DFT results

Compound	Space group	System	experiment	Theory	Remark	Result
Co<sub>2</sub>Ni<sub>3</sub>Si<sub>10</sub>	Immm	biaxially strained by +2.4% in the (001) plane, cell otherwise fixed	-	DFT-LDA	-	DOS within ~0.4 eV of E<sub>F</sub> 0.210 states/eV per atom
Rb<sub>2</sub>NiBr<sub>5</sub>	I4mm	-	-	r2SCAN meta-GGA	-	net magnetic moment μ 0.12 Bohr magnetons per atom
CsScS<sub>2</sub>	P6<sub>3</sub>/mmc	-	-	r2SCAN meta-GGA	without LO-TO splitting	highest-frequency Γ mode without LO–TO splitting 363 1/cm
ZrNbSn<sub>2</sub>S<sub>8</sub>	Pm	-	-	MS0	-	DOS within ~0.4 eV of E<sub>F</sub> 0.205 states/eV per atom
NbS<sub>2</sub>	R3m	-	-	r2SCAN+D3(BJ)	-	DOS within ~0.2 eV of E<sub>F</sub> 0.690 states/eV per atom
CI<sub>5</sub>NS<sub>2</sub>	P-1	-	-	PET-MAD-S 1.6+D3(BJ) (machine-learned potential)	doubtful: it relaxed to a cell whose proportions differ from the given one's by over 8%	lowest optical-branch frequency at the BZ center (negative for an imaginary mode) 15.87 1/cm
Sr6SnO8	Fm-3m	-	-	DFT (PBEsol)	-	orientationally averaged effective hole mass (harmonic average) 1.217 m_0; shear modulus (VRH average) 54.49 GPa; Hill-averaged Young's modulus 136.4 GPa; C<sub>11</sub> 174.0 GPa; C<sub>12</sub> 50.15 GPa
Ta<sub>2</sub>Ni<sub>5</sub>Pd<sub>5</sub>	Pmmm	-	-	EAM (force field)	-	V/N 13.8 Å³/atom
hcp Al	-	-1.6% [0001] uniaxial strain	-	DFT-LDA	-	DOS within ~0.2 eV of E<sub>F</sub> 0.416 states/eV per atom; average band velocity magnitude at E<sub>F</sub> 14.61 10⁵ m/s
KCN	R3m	-	KCN (Fm-3m): formation enthalpy -26.9 kcal/mol (298 K)	PET-OMat-S (machine-learned potential)	-	formation energy -0.31 eV/atom
Hg4SSeTe2	I-4, No. 82	biaxially strained by +0.8% in the (100) plane	-	MACE-MPA-0 (machine-learned potential)	-	energy difference ΔE with respect to the unstrained lattice 0.461 meV/atom; average of the two in-plane principal stresses (tension taken as positive) 0.280 GPa
Zr3Ni4Ge4	Immm	-	-	PBEsol+DMFT	-	largest paramagnetic-state d-shell local moment at long times 0.061 μB; largest instantaneous d-shell magnetic moment 1.002 μB; effective mass enhancement 1.201